DFT results

Crystal, Space group, System, Theory, Remark, ΔE_sub [eV]
ZrGe, Pnma, "Hf substituting for Zr, 1 in 16", PET-MAD-S 1.6 (machine-learned potential), -, 0.41
Sc₅Si₃, P6₃/mcm, "Bi incorporated on the Sc sublattice (15-fold site), 1 out of 20", r2SCAN+SOC, doubtful: it includes the strain energy of another functional's geometry, 2.15
Pt3Al, P4/mbm, "Si substituting for Pt (site 3 of 3), 1 in 24", HSE06, -, -1.08
hexagonal-diamond germanium, P6₃/mmc, "H at a substitutional site, 1 out of 48", HSE06, -, 2.60